DFT (r2SCAN) predicts that Ti4CrMnInSb (Pmm2) has an elastic shear modulus of 42 GPa and a Young's modulus E of 110 GPa.

r2SCAN+U predicts that Fe2Ti8O19 (P-1) has a crystallographic density D_x of 4.37 g/cm³ and a decomposition energy ΔE_d (compound minus competing phases) of 21 meV per atom.

the RPA on two polymorphs gives AgNbO3 (Pm-3m) a RPA correction to the energy difference E − E_start of 0.0 meV per atom and a ΔE_RPA relative to the initial structure of 0.0 meV per atom.

DFT (r2SCAN) predicts that Sr2Mg12Sn7 (I4/mmm) has an atomic volume of 26.9 Å^3/atom.

r2SCAN+rVV10 fit to orders, Monte Carlo predicts that CrTeI (P3m1) has a Curie point from a fit to magnetic orderings of 208 K.

DFT (r2SCAN) gives the (0001) surface of RbPaN2 (R-3m) an electron work function of 1.39 eV.

r2SCAN+rVV10 gives CrZr2AsSe4 (C2/m) an atomic volume of 23.0 Å^3/atom.

DFT (r2SCAN) predicts that TaIrSn (F-43m) has an atomic volume of 19.8 Å^3/atom.